Calculated properties

1. Pb7S2Se3Te2 (P-1), Br substituting for Se (site 1 of 2), 1 in 6: DFT (r2SCAN) substitutional energy 0.09 eV
2. ordered HgSe0.2Te0.8 (No. 82), point defect Au_{Hg} (next to 4 Te), 1 of 15 replaced: DFT (r2SCAN) substitutional energy 0.72 eV
3. LaAuCu4 (F-43m), Pt substituting for Au, 1 in 4: DFT (r2SCAN) substitutional energy -0.27 eV
4. Al5As5In2Sb2 (No. 8), point defect Sn_{In} (site 2 of 2), 1 of 6 replaced: rev-vdW-DF2 (remark: doubtful: it includes the strain energy of another functional's geometry) substitutional energy 0.79 eV
5. Cu2GeHgSSe3 (No. 8), point defect Ag_{Cu}, 1 of 8 replaced: MACE-MPA-0 (machine-learned potential) substitutional energy 0.26 eV
6. WFeCo2 (P4/mmm), Ti substituting for W, 1 in 8: DFT (r2SCAN) substitutional energy -1.00 eV
7. Cd5MgS4Te2 (No. 156), point defect Sb_{Te} (next to 4 Cd), 1 of 8 replaced: PET-OMat-S (machine-learned potential) substitutional energy 1.34 eV
8. InGa3P3As (Cm), Sb substituting for P (site 2 of 4), 1 in 12: MACE-MPA-0 (machine-learned potential) substitutional energy 0.74 eV
9. rhombohedral Sb (No. 166), point defect Zr_{Sb}, 1 of 54 replaced: N12 substitutional energy 0.28 eV
10. SnS2 (R-3m), Ca substituting for Sn (site 2 of 2), 1 in 12: HSE06+D3(BJ) (remark: doubtful: it includes the strain energy of another functional's geometry) substitutional energy 0.28 eV
11. 2H-GaS, point defect I_{S}, 1 of 16 replaced: HSE06+D3(BJ) (remark: doubtful: it includes the strain energy of another functional's geometry) substitutional energy 2.11 eV
12. lithium niobium oxide Li2NbO3 (No. 12), point defect Zn_{Li} (site 3 of 3), 1 of 12 replaced: hybrid DFT (HSE06) (remark: doubtful: it includes the strain energy of another functional's geometry) substitutional energy 3.10 eV
13. zirconium aluminum nitride Zr3AlN2 (No. 194), point defect Nb_{Zr} (6-fold site), 1 of 24 replaced: DFT (r2SCAN) substitutional energy 1.65 eV
14. Sc3Te2Se2 (P-1), Ga substituting for Sc (next to 3 Se and 3 Te), 1 in 12: PET-OMat-S (machine-learned potential) substitutional energy 2.63 eV
15. HfZrGa6 (P4/mmm), Al substituting for Ga (next to 8 Ga and 4 Hf), 1 in 24: hybrid DFT (HSE06) substitutional energy -0.03 eV
16. rubidium copper titanium telluride Rb2Cu2TiTe4 (No. 21), point defect Sb_{Te}, 1 of 16 replaced: DFT (r2SCAN) substitutional energy 1.62 eV
17. cobalt nitride Co3N (No. 182), point defect P_{N}, 1 of 6 replaced: MACE-MPA-0 (machine-learned potential) substitutional energy -0.27 eV
18. YPtSi (Pnma), Hf substituting for Y, 1 in 8: r2SCAN+SOC (remark: doubtful: it includes the strain energy of another functional's geometry) substitutional energy 0.75 eV
19. molybdenum gallium silicide Mo6GaSi (No. 200), point defect As_{Si}, 1 of 4 replaced: DFT (r2SCAN) substitutional energy 0.92 eV
20. Ir-Rh-Al compound Ir3RhAl4 (No. 139), point defect Pb_{Al}, 1 of 16 replaced: DFT (r2SCAN) substitutional energy 4.76 eV
21. In3GaSe4 (Cm), Ge substituting for In (site 3 of 3), 1 in 12: r2SCAN+D3(BJ) substitutional energy 1.64 eV
22. ordered Hf0.75Zr0.25S1.75Se0.25 (No. 156), point defect Te_{S} (site 1 of 7), 1 of 28 replaced: rVV10 substitutional energy 1.47 eV
23. ordered Mg0.25Zn0.75S0.5Se0.5 (No. 156), point defect Al_{Zn} (site 4 of 6), 1 of 18 replaced: optPBE-vdW (remark: doubtful: it includes the strain energy of another functional's geometry) substitutional energy 0.53 eV
24. ordered Ge0.75Si0.25 (No. 5), point defect As_{Si} (next to 3 Ge and 1 Si), 1 of 6 replaced: optB88-vdW (remark: doubtful: it includes the strain energy of another functional's geometry) substitutional energy 0.15 eV
25. hafnium titanium tin sulfide HfTi2SnS8 (No. 156), point defect As_{S} (site 6 of 8), 1 of 24 replaced: PET-OMat-S+D3(BJ) (machine-learned potential) substitutional energy 2.13 eV
26. Ti2Ge (P4/nmm), Hf substituting for Ti (5-fold site), 1 in 16: r2SCAN-L (remark: doubtful: it includes the strain energy of another functional's geometry) substitutional energy -0.19 eV
27. lanthanum indium arsenide La5In2As (No. 140), point defect Ge_{As}, 1 of 4 replaced: hybrid DFT (HSE06) substitutional energy 0.96 eV
28. Ge2Se2SnTe (No. 156), point defect Sb_{Ge} (site 2 of 4), 1 of 12 replaced: DFT (PBEsol) substitutional energy 0.53 eV
29. Ba2LaNbO6 (C2/m), Bi substituting for Nb, 1 in 4: optB88-vdW (remark: doubtful: it includes the strain energy of another functional's geometry) substitutional energy 7.79 eV
30. HfTi4NbN6 (Pm), Zr substituting for Ti (site 4 of 4), 1 in 8: r2SCAN+SOC (remark: doubtful: it includes the strain energy of another functional's geometry) substitutional energy 0.27 eV
31. La-Pd-Zn-Al compound La2Pd4ZnAl3 (No. 21), point defect Tl_{Al} (4-fold site), 1 of 9 replaced: DFT (PBEsol) substitutional energy 0.75 eV
32. Ca-Ru-Ir-Sn compound Ca2RuIrSn4 (No. 38), point defect Sr_{Ca} (next to 3 Ir and 10 Sn), 1 of 8 replaced: DFT (PBEsol) substitutional energy 0.19 eV